DFT results

## Ag3ZrF7 (Cm)
DFT (r2SCAN) results
mean distance between the zirconium site and the 7 closest atoms: 2.071 angstrom